Calculated properties

When the Mg$_{In}$ defect in wurtzite indium monophosphide (in the growth that favours it most) is calculated with r2SCAN+rVV10 with HSE06 band edges, the formation energy with Fermi level in mid gap is 0.43 eV.